| crystal | symmetry | system | functional | result |
|---|---|---|---|---|
| BaPb2GeCl8 | No. 10 | - | r2SCAN+rVV10 | average volume per atom 28.0 Å^3/atom |
| ordered TaGa0.5Al0.5 | No. 63 | - | DFT (r2SCAN) | interband contribution to ε2 at 0.5 eV 56; interband contribution to ε2 at 0.75 eV 42; interband contribution to ε2 at 1 eV 39; interband contribution to ε2 at 1.25 eV 34; interband contribution to ε2 at 1.5 eV 28; interband contribution to ε2 at 2 eV 24 |
| AgBi2ScS5 | No. 36 | - | DFT (r2SCAN) | energy above the ground-state hull 68 meV atom⁻¹; cohesive energy 3.72 eV/atom; crystallographic density Dx 5.66 g/cc; heat of formation with spin-orbit effects included -0.738 eV/atom |
| K2BaBe2H8 | No. 166 | - | DFT (r2SCAN) | hole effective mass in the ab plane 5.3 m_0; m*h,∥c 1.7 m_0 |
| La2Ir2Al | No. 15 | 193Ir Mössbauer spectrum | DFT (r2SCAN) | Ir Mössbauer isomer shift with respect to iridium metal 1.61 mm/s |
| LaPt3Ga4 | No. 123 | - | DFT (r2SCAN) | DOS at the Fermi level (SOC included) 0.49 per eV per atom |
| Ti10CuSb5 | No. 97 | - | DFT (r2SCAN) | B0 128 GPa |
| GaBi | No. 63 | - | r2SCAN+rVV10 | magnitude of CQ(Bi) 23.0 MHz; highest Bi NQR frequency 3.71 MHz |